First-principles data

- ZrTi2NiSi4 (Pm): DFT (r2SCAN) unit-cell edge length a 4.905 Å, b-axis length 3.684 Å, c-axis length 6.963 Å, theoretical density 4.782 g/cm³, mean NN distance 2.415 Å, lattice parameter β (conventional cell) 98.91 degrees
- Sc$_4$Ru$_2$LiCu (P4/nmm), 2 + 2 superlattice: DFT (r2SCAN) formation enthalpy -0.43 eV atom⁻¹